First-principles data

| Formula | Symmetry | System | Method | Remark | Result |
|---|---|---|---|---|---|
| AlW<sub>2</sub>NbC<sub>2</sub> | P6<sub>3</sub>/mmc | - | r²SCAN | - | ρ<sub>calc</sub> 11.18 g/cm³; average nearest-neighbor distance ⟨d<sub>NN</sub>⟩ 2.247 Å; a-axis length 3.057 Å; length of lattice vector c 18.78 Å; average Nb-site bond length (6 nearest neighbors) 2.222 Å |
| V<sub>2</sub>BiRbO<sub>6</sub> | I-42m | - | rSCAN | doubtful: it includes the strain energy of another functional's geometry | formation energy -2.1 eV atom⁻¹ |
| Nb3Ru6AlAg2 | Immm | - | HSE06 | - | formation energy -0.2 eV atom⁻¹ |
| AlGaCa | P6<sub>3</sub>/mmc | same cell size and shape as CaGaSn | PBEsol | - | average nearest-neighbor distance ⟨d<sub>NN</sub>⟩ 2.830 Å; average Al-site bond length (3 nearest neighbors) 2.578 Å |
| HfTa2Te6 | C2/m | - | r2SCAN+D3(BJ) | - | mean atomic volume 28 A^3/atom |
| Zn<sub>2</sub>SrK<sub>2</sub>Se<sub>3</sub>S | P-1 | - | SevenNet-0 (machine-learned potential) | - | S-wave velocity of the polycrystalline material 1.643 km s⁻¹; θ<sub>D</sub> from the mean sound velocity 179.2 K |
| InAl<sub>2</sub>Cu<sub>4</sub>BS<sub>8</sub> | C2 | (001)-plane biaxial strain: -0.5% | HSE06 | - | calculated minimum vertical band gap 2.682 eV |
| ScTaP2 | P4/mmm | - | RPA@r2SCAN | - | formation energy -1.0 eV atom⁻¹ |
| CaAgTeF | P4/nmm | +1% uniaxial strain along [001] | TASK | doubtful | direction-averaged hole mass m<sub>h</sub> (harmonic mean) 0.593 m_0 |
| SmFe2C2 | I4/mmm | - | optPBE-vdW | - | formation energy -0.3 eV atom⁻¹ |
| PbZnCdMgS<sub>4</sub> | I-4 | - | PET-OMAD-S (machine-learned potential) | - | second-order elastic constant C<sub>44</sub> 13.26 GPa; isotropic Poisson ratio (VRH) 0.428; longitudinal acoustic velocity (polycrystalline average) 3.825 km s⁻¹; S-wave velocity of the polycrystalline material 1.355 km s⁻¹; θ<sub>D</sub> from the mean sound velocity 157.5 K |
| BiIn<sub>2</sub>Cu | R3m | (0001)-plane biaxial strain: -1.2% | LDA | - | near-Fermi-level density of states (DOS, window half-width ≈ 0.2 eV) 0.428 states/eV per atom; avg. Fermi velocity v<sub>F</sub> 9.091 10⁵ m/s |
| SnSiO4 | Cc | - | r²SCAN | - | mean atomic volume 16 A^3/atom |
| Cd<sub>6</sub>BeTe<sub>7</sub> | R3 | - | r²SCAN | - | direction-averaged hole mass m<sub>h</sub> (harmonic mean) 0.238 m_0; Voigt–Reuss–Hill shear modulus 16.53 GPa; Young's modulus E in the Hill approximation 43.93 GPa; second-order elastic constant C<sub>11</sub> 68.48 GPa; second-order elastic constant C<sub>12</sub> 31.32 GPa |
| Li<sub>2</sub>Ge<sub>2</sub>S<sub>3</sub> | C2/m | - | HSE06 | - | average S-site bond length (6 nearest neighbors) 2.573 Å |
| Pd<sub>3</sub>LuB | Pm-3m | - | HISS | - | near-Fermi-level density of states (DOS, window half-width ≈ 0.2 eV) 0.404 states/eV per atom |
| Ce2PdPt5Al4 | Cmmm | - | PET-OMat-S (machine-learned potential) | - | mean atomic volume 18 A^3/atom |
| chalcopyrite SnZnP<sub>2</sub> | - | (001)-plane biaxial strain: +1% | HSE06 | - | mean atomic volume 23 A^3/atom |
| In<sub>2</sub>MgSe<sub>4</sub> | I-4 | - | HSE06+D3 | - | calculated VBM–CBM gap 2.4 eV |
| Al<sub>2</sub>YLaO<sub>6</sub> | Imm2 | external pressure of 6 GPa | r²SCAN | - | a-axis length 5.248 Å; lattice parameter b 7.404 Å; length of lattice vector c 5.276 Å; ρ<sub>calc</sub> 6.120 g/cm³; average nearest-neighbor distance ⟨d<sub>NN</sub>⟩ 1.965 Å; minimum distance from La to its nearest neighbors 2.354 Å |
| Ni<sub>6</sub>TiSi | P4/mmm | same cell size and shape as VNi<sub>6</sub>Si | vdW-DF-cx | - | calculated VBM–CBM gap 0.0 eV |
| RuMnBr<sub>6</sub> | C2/m | same cell size and shape as CuRuBr<sub>6</sub> | vdW-DF2 | - | net magnetic moment μ 0.7 Bohr magnetons per atom |
| PdCo<sub>7</sub> | Imm2 | - | r²SCAN | - | formation energy 0.0 eV atom⁻¹ |
| SnMnTl<sub>2</sub>Te<sub>4</sub> | I-42m | (001)-plane biaxial strain: +2% | PBEsol+U | - | largest local magnetic moment (spin contribution) 4.565 Bohr magnetons |
| Bi<sub>4</sub>Ge<sub>3</sub>O<sub>12</sub> | I4/mmm | +4.5% [110] uniaxial strain, lateral dimensions fixed | r2SCAN+D3(BJ) | - | median ħω of optical transitions 6.776 eV; energy difference ΔE with respect to the unstrained lattice 20.90 meV per atom; σ (uniaxial, tension positive) 12.32 GPa |
| InRh<sub>2</sub>Pu<sub>2</sub> | P4/mbm | strained +4.5% in shear between [110] and [001] | PBEsol | - | near-Fermi-level density of states (DOS, window half-width ≈ 0.2 eV) 2.694 states/eV per atom; spin polarization P close to the Fermi level 82.53 %; largest local magnetic moment (spin contribution) 4.571 Bohr magnetons; energy difference ΔE with respect to the unstrained lattice 4.225 meV per atom; shear stress component 1.530 GPa |
| ordered CuAlSe<sub>1.5</sub>Te<sub>0.5</sub> | Pm | - | rev-vdW-DF2 | - | formation energy -0.4 eV atom⁻¹ |
| OsNaCsO<sub>4</sub> | I-4 | - | SOGGA11-X | - | calculated VBM–CBM gap 4.4 eV |
| ordered LaTa<sub>0.5</sub>Nb<sub>0.5</sub>O<sub>4</sub> | C2 | (100)-plane biaxial strain: +0.8% | SCAN | doubtful | direction-averaged hole mass m<sub>h</sub> (harmonic mean) 1.834 m_0 |
| ordered YSc<sub>0.5</sub>Ga<sub>0.5</sub>N<sub>2</sub> | C2 | - | HSE06 | - | relative energy vs. Pmm2 ordering 22.36 meV per atom |
| ordered Zn<sub>0.5</sub>Hg<sub>0.5</sub>S<sub>0.25</sub>Se<sub>0.75</sub> | P3m1 | (0001)-plane biaxial strain: +1.6% | HSE06 | - | a-axis length 4.211 Å; length of lattice vector c 13.51 Å; ρ<sub>calc</sub> 6.412 g/cm³; average nearest-neighbor distance ⟨d<sub>NN</sub>⟩ 2.492 Å; minimum distance from S to its nearest neighbors 2.349 Å; longest S bond length in the first coordination shell 2.582 Å |
| In<sub>2</sub>Sc<sub>2</sub>YN<sub>5</sub> | C2/m | - | MACE-MPA-0 (machine-learned potential) | - | S-wave velocity of the polycrystalline material 4.100 km s⁻¹; θ<sub>D</sub> from the mean sound velocity 579.7 K |